Computed values

2×1-reconstructed Ge(100) with each dimer atom terminated by one H, reaction Ge-H* + SiH2(NEt2)2 → Ge-NEt2* + SiH3(NEt2) (ligand's swap with surface hydrogen), lateral cell area of 1.28 nm² / RPBE//r2SCAN+rVV10 (remark: not checked against measurements) / adsorption energy before reaction (negative if bound): 0.50 eV / reaction energy (from the separated reactants to the separated products): 1.05 eV / reaction energy (from the separated reactants to the adsorbed products, before desorption): 1.40 eV / desorption energy of the gaseous product: -0.36 eV
wurtzite GaN, pair made of a substitutional Zn impurity at the Ga site and the N vacancy, total magnetic moment 1 μB for q = +1 and 0 μB for q = 0 / r²SCAN (remark: one charge is never the lowest (negative U); such energies were too low in their lab check) / vertical emission energy if radiative (electron capture at charge +1): 1.18 eV / vertical photoionization energy (hole release from charge +1): 1.19 eV
amorphous In-Ga oxide (In:Ga = 1:2), O atom (bonded to 3 Ga; 2.79 Å from the defect) at an O vacancy (charge 0; the missing O was bonded to 3 Ga; nearest metals Ga at 1.6 Å, Ga at 1.7 Å, Ga at 2.3 Å, Ga at 2.9 Å and Ga at 3.1 Å) / r²SCAN (remark: such values missed their lab check; a learned potential made the glass) / quadrupole coupling C_Q of ¹⁷O: 5.55 MHz / field-gradient asymmetry η: 0.14
dimerized Si(100) (2×1) with a monolayer of F, one on each dimer atom, C atom (bonded to 3 H and Al; C-Al 1.95 Å) of intact adsorbed AlMe3, adsorbed at an areal density of 0.85/nm² / r2SCAN on r2SCAN+rVV10 geometries (remark: at best metastable, as a reacted form is lower) / Bader charge of C (ground state): -0.75 e / Bader charge of C (with the core hole, counting its charge): -1.38 e / adsorbate's gain of Bader electrons with the core hole (which overstates the charge transfer): 0.09
organosilicate glass (SiCOH) with CH3/Si = 1/3 (Si30C10O55H30 model), reaction Si-O + HBr → Si-Br + H-O of one molecule with one Si-O bond, at one Si–O–Si linkage of 122°, 1.65 Å breaking bond selected for a low-energy saddle point, target Si bonded to 3 O and 1 C, leaving O to 2 Si / rev-vdW-DF2 on r2SCAN+rVV10 geometries (remark: not checked against measurements; the glass is a bond-switching model) / energy of the molecule beside the bond before it reacts (relative to the free gas and the empty glass): -0.47 eV
4H-SiC, substitutional Au impurity at the Si site, 4H polytype, charge 0, spin 3/2, on the hexagonal site of Si, about C3v symmetry, nucleus: C with 3 Si at 1.85 Å and 1 Au at 2.13 Å, 2.13 Å from the atom with the most spin / DD-PBE0 on HSE06 geometries / isotropic ¹³C hyperfine coupling a: 12.7 MHz / axial ¹³C hyperfine coupling b (A∥ = a + 2b): 10.1 MHz / net spin on the atom (in its Voronoi cell): 0.369 electrons
F-terminated Si0.5Ge0.5(100)-(2×1) with one F per dimer atom, etch step (*Ge)(*Si)SiF2 + F2(g) → (*Ge)SiF3 + *SiF (F2 breaking the Si-Si back bond; once the site has reacted with 1 F2), Si with initial-state bonds to F at 1.59 and 1.59 Å, to Si at 2.34 Å and to Ge at 2.38 Å, 2.34 Å bond cleaving, in a 1.22 nm² cell / HSE06-D3(BJ)//r2SCAN+rVV10 (remark: its k-points omit Γ, so the gap may be too wide; one random arrangement of the alloy) / calculated gap of the thin slab with its surface states (before the step): 1.90 eV / highest occupied level of the slab (before the step, relative to vacuum): -7.38 eV / lowest unoccupied level of the slab (before the step, relative to vacuum): -5.48 eV / calculated gap of the thin slab with its surface states (after the step, with any gaseous product gone): 2.07 eV / highest occupied level of the slab (after the step, with any gaseous product gone, relative to vacuum): -7.44 eV / lowest unoccupied level of the slab (after the step, with any gaseous product gone, relative to vacuum): -5.38 eV
an O vacancy near the interface of Al2O3 on As-terminated In0.5Ga0.5As(001), 5.2 Å into the amorphous Al2O3 from interface 1, the upper As-terminated (001) face of In0.5Ga0.5As against Al2O3, at a site bonded to 3 Al / TASK (remark: one site in one model; one charge is only metastable; not converged with the cell's size; a lower structure may be missing; the same calculation in HSE06 missed its lab check) / transition level above valence band of In0.5Ga0.5As (+2/+1): 0.93 eV
hydroxyl-covered wurtzite-type ZnO(0001) bearing 5.6 bridge-bonded OH groups per square nanometer, C atom (bonded to H and 2 C; one of 3 alike) of intact adsorbed pyridine, adsorbed at an areal density of 0.92/nm² / PBEsol ΔSCF on r2SCAN+rVV10 geometries (remark: not checked against measurements; the slab has an unscreened polarization field; a bond of the surface opens; less sure, as electrons probably drifted into a level that the hole pulls down) / core-level C 1s binding-energy shift (relative to C bonded to H and 2 C in gaseous pyridine, a mean over 3 such atoms): -1.42 eV
pristine (110) face of RuAl, ordered monolayer of the alcohol C12H26O (R-OH → RO* + ½ H2, R = dodecyl), 3.19 molecules/nm², 2 per cell / optB88-vdW on rev-vdW-DF2 geometries (remark: not checked against measurements; r2SCAN+rVV10's magnetism here may be an artefact) / reaction energy per molecule (from the uncoated surface and the gas, negative if favourable): -2.36 eV
luzonite Ga0.75Al0.25As, substitutional Sr impurity at the Ga site, ordered alloy, under the most favorable growth conditions for the defect, Δμ_Sr = -2.57 eV and Δμ_Ga = -0.8 eV relative to the elemental phases / r2SCAN with HSE06 band edges (remark: not converged with the cell's size; the defect may not keep this charge in a larger cell; not checked against measurements) / formation energy with Fermi level at valence band top (charge +2): 3.73 eV / formation energy with Fermi level at valence band top (charge +1): 3.20 eV
FeAl (space group Pm-3m), cleavage along the (211) plane, both surfaces Fe–Al terminated, initial interplanar distance 1.16 Å at the cleavage plane / r²SCAN (remark: a lower, probably false magnetic state was set aside) / traction (at a rigid opening of 1.4 Å): 23.2 GPa / traction (at a rigid opening of 1.9 Å): 13.5 GPa / traction (at a rigid opening of 2.6 Å): 5.29 GPa / traction (at a rigid opening of 3.6 Å): 1.29 GPa
non-crystalline SiO2 with 1 mol of OH per 6 mol of Si (simulation cell Si36O75H6), one NO molecule, at one cell's bottleneck, in a ring of 7 Si and 7 O atoms, centred 2.02 Å from the nearest atom of the undisturbed glass, closest contact O to H 2.38 Å / r2SCAN on r2SCAN+rVV10 geometries (remark: not checked against measurements; the glass is a bond-switching model; the search can miss sites where the gas takes an electron or reacts; the top is approximate, as no saddle converged) / barrier to permeation (highest point of the easiest path through the glass, relative to the free gas): 1.02 eV / barrier to diffusion (highest point of the easiest path through the glass, relative to the lowest site): 1.14 eV
the gas-phase dissociative ionization e⁻ + MgH(NEt2) → Mg(NEt2) + H⁺ + 2 e⁻ / B2GP-PLYP-D3(BJ)//ωB97X-D3(BJ) (remark: not checked against measurements) / thermochemical threshold energy at 0 K: 16.50 eV
Cu at the Σ9 (114)[1-10] symmetric tilt boundary in face-centred cubic Rh, dopant on Rh site, 0.82 dopant atoms/nm² / r²SCAN / shortest Cu-Rh distance: 2.55 Å / Bader charge of the Cu solute: 0.21 e / expansion normal to the boundary, relative to the clean one: -0.01 Å
Nd-doped polar orthorhombic HfO2 (Pca2₁) with Nd on 6.25% of cation sites and charge-compensating vacancies on 1.56% of O sites, +2% biaxially strained (111) film, disorder represented by a single Hf30Nd2O63 SQS, concerted polarization flip along the tetragonal pathway / HSE06 on r2SCAN+rVV10 geometries (remark: the tetragonal structure is no minimum here, so the path may pass by others; 4f levels left out) / calculated band gap (at the transition state): 4.98 eV
thermal ALD of TiSi2 on Si/Ti-terminated C54-TiSi2(131) (axes a < b < c) from TiCl4, then SiH4, then H2, doses: 10 Pa for 2 s then 100 Pa for 10 s then 100 Pa for 10 s, with 5 s purges / a mean-field microkinetic model on RPBE//rev-vdW-DF2 (worse than guessing on published processes) (remark: this model missed its lab check; some by-products' volatility is assumed; saturation is unsure, as dense layers rebuild the surface; a dose's limit may be the assumed depth at some temperatures) / lowest temperature of the ALD window (scanned from 50 to 400 °C): 325 °C / highest temperature of the ALD window (scanned from 50 to 400 °C): 400 °C
BN (space group F-43m), interstitial Si, with the pure elements as reservoirs / HSE06 (remark: a lower state may be missing; the guest may have taken a host atom's site; not converged with the cell's size; not checked against measurements) / formation energy with Fermi level at valence band top (charge -1): 18.49 eV
bare (001) surface of monoclinic HfO2, surface O atom (bonded to 2 Hf, and to Ta of the adsorbate; 0.3 Å below the adsorbate-free surface's top heavy atom) beside intact adsorbed TaCl5, adsorbed at an areal density of 0.95/nm² / r2SCAN+rVV10 (remark: the surface is metastable, as it has a lower form; at best metastable, as a reacted form is lower) / shortest bond length O-Hf: 2.22 Å / longest bond length O-Hf: 2.42 Å / bond length O-Ta (to the adsorbate): 1.88 Å
Ru(0001) with a quarter monolayer of atomic oxygen adsorbed at hcp hollows in a (2×2) arrangement, C atom (bonded to H and 2 C; one of 5 alike) of intact adsorbed (benzene)(1,3-cyclohexadiene)ruthenium, adsorbed at an areal density of 0.99/nm² / r2SCAN+rVV10 (remark: partly dissociated, with a bond stretched by over 18%; at best metastable, as a reacted form is lower) / bond length C-H: 1.08 Å / shortest bond length C-C: 1.39 Å / longest bond length C-C: 1.40 Å / height above the adsorbate-free surface's top heavy atom: 2.5 Å
cassiterite (SnO2), pair made of a substitutional Ga impurity at the Sn site and a substitutional Zn impurity at the Sn site, charge -2, spin 1/2, about Cs symmetry, nucleus: Sn with 6 O at 1.99 to 2.14 Å, 2.14 Å from the atom with the most spin / r2SCAN on HSE06 geometries / net spin on the atom (in its Voronoi cell): -0.007 electrons
reactant complex of the gas-phase abstraction Rh(Me-amd)(CO)2 + O → Rh(CH3NC(CH2)NCH3)(CO)2 + OH, triplet; Me-amd: N,N'-dimethylacetamidinate / PW6B95-D3(BJ)//ωB97X-D3(BJ) (remark: not checked against measurements) / enthalpy at 298 K relative to the separated reactants: -97.2 kJ/mol
hexagonal La2O3 (space group P-3m1), substitutional Ca impurity at the La site / r2SCAN with HSE06 band edges (remark: a further charge may be stable; this method missed its lab check) / highest stable charge: 1 e / lowest stable charge: -1 e
Si interstitial near the SiO2/Si3N4 interface, 2.4 Å into amorphous Si3N4 from interface 1, bonded to 2 N + 1 O + 1 Si at charge +2 and to 2 N + 1 Si at charge -2 / r²SCAN (remark: one site in one model; includes a wider rearrangement of the stack; the defect moves or rebonds away from this site; its depth differs with its charge; the same calculation in HSE06 missed its lab check) / effective correlation energy U (charge 0): 1.49 eV / effective correlation energy U (charge -1): 0.17 eV